DFT results

## La3SnZn [C2/m, No. 12]
r2SCAN results
nearest neighbours (Zn–Zn): 2.89 Å
nearest neighbours (La–Zn): 3.06 Å
nearest neighbours (La–La): 3.17 Å
nearest neighbours (La–Sn): 3.22 Å

## In2MgSrZn [I-4m2, No. 119]
r2SCAN results
electrons per atom (filled shells, Zn 3d): 10
band centre from the Fermi level (filled shells, Zn 3d): -7.19 eV
electrons per atom (filled shells, In 5s): 1.5
band centre from the Fermi level (filled shells, In 5s): -5.60 eV
electrons per atom (filled shells, In 5p): 3.2
band centre from the Fermi level (filled shells, In 5p): -1.86 eV

## YScPt4Ga2 [P-6m2]
r2SCAN results
bulk modulus: 151 GPa

## BiFeLa2Y [P4/mmm, No. 123]
r²SCAN+rVV10 results
volume: 27.7 Å³/atom

## FeSiZr [Pnma, No. 62]
r2SCAN results
log moment slope with log volume: 1.45
hydrostatic bulk modulus: 150 GPa

## BiIn7 [I4/mmm, No. 139]
r2SCAN results
volume: 27.4 Å³/atom

## Sr2Ca4Sb3F2 [I4/mmm]
r²SCAN+rVV10 results
resistivity times mean free path along worst axis: 197 ×10⁻¹⁶ Ω m²

## C2Fe2Th [I4/mmm, No. 139]
r2SCAN results
nearest neighbours (Fe–C): 1.96 Å
nearest neighbours (Th–C): 2.89 Å

## hcp Eu [P63/mmc, No. 194]
r2SCAN results
nearest neighbours (Eu–Eu): 3.90 Å

## Mg3Ni7RhY [R3m, No. 160]
r2SCAN results
resistivity times mean free path along worst axis: 15.6 ×10⁻¹⁶ Ω m²
spin polarisation of current: 27 %

## K6OSe2 [P-3m1, No. 164]
r²SCAN+rVV10 results
nearest neighbours (K–O): 2.55 Å
nearest neighbours (K–Se): 3.35 Å

## As2O6PuRb2 [C2/m, No. 12]
r2SCAN results
sizes of spin moments (with spin-orbit coupling, Pu): 3.40 μB
net spin moment (with spin-orbit coupling): 3.85 μB per formula unit

## MoPd6Pt2 [C2/m]
r2SCAN results
colour CIELAB (L*): 89
colour CIELAB (a*): 0.00
colour CIELAB (b*): 1
colour CIELAB (C*): 1

## Al4PdPt3Sr2 [P-4m2, No. 115]
r2SCAN results
interband ε2 (0.5 eV): 97
interband ε2 (0.75 eV): 51
interband ε2 (1 eV): 37
interband ε2 (1.25 eV): 29
interband ε2 (1.5 eV): 19
interband ε2 (2 eV): 13

## IrO6Sr2Zn [I4/m, No. 87]
r²SCAN shifted to the HSE06 gap results
refractive index at long wavelengths: 2.50
electronic permittivity: 6.23
refractive index at 589 nm: 3.02
birefringence at long wavelengths: 0.057
birefringence at 589 nm: 0.202
onset of direct absorption at 1 per μm: 2.16 eV

## VCr2Pd9 [P4/mmm]
r2SCAN results
states at the Fermi level per eV per atom of its element (V 3d): 1.85
states at the Fermi level per eV per atom of its element (Cr 3d): 1.18
states at the Fermi level per eV per atom of its element (Pd 4d): 0.79

## FePdPt6 [P4/mmm, No. 123]
r2SCAN results
formation energy: -0.19 eV/atom

## AlC2GaNb4 [P-6m2, No. 187]
r2SCAN results
remark: metallic, and in good metals electrons carry most of the heat
bulk over shear modulus: 1.60
longitudinal sound speed: 6.98 km/s
transverse sound speed: 4.08 km/s
mean sound speed: 4.52 km/s
Debye temperature: 552 K
minimum lattice thermal conductivity: 1.4 W/(m K)

## Au2Ba4O8Sr [I4/mmm, No. 139]
r2SCAN results
field gradient Vzz (Ba): 15.2 ×10²¹ V/m²
field gradient's asymmetry (Ba): 0.48
quadrupole coupling size (Ba): 87.0 MHz
highest NQR line (Ba): 45.1 MHz
field gradient Vzz (Sr): -1.93 ×10²¹ V/m²
field gradient's asymmetry (Sr): 0.00

## Li2MgS4U [P2/m, No. 10]
r2SCAN results
site moments (U): 1.88 μB

## AsPPd2Sr [I4/mmm, No. 139]
r2SCAN results
unscreened plasma energy of free electrons: 3.96 eV
least unscreened plasma energy over polarisations: 1.79 eV
lowest plasmon: 14.93 eV
plasmonic quality −ε1/ε2 at 633 nm: 0.19
sunlight absorbed by an opaque piece: 44 %
daylight through a 10 nm film: 41 %

## Al5HfIr [P4/mmm, No. 123]
r2SCAN results
formation energy: -0.63 eV/atom

## Ba4NiO12Re2 [R-3m, No. 166]
r²SCAN+U results
energy above hull: 0.0 meV/atom
density: 7.48 g/cm³
formation energy with spin-orbit coupling: -2.553 eV/atom

## NiPd6Ti2 [Fmmm, No. 69]
r2SCAN results
reflectance (450 nm): 62 %
reflectance (550 nm): 57 %
reflectance (633 nm): 58 %
reflectance (650 nm): 58 %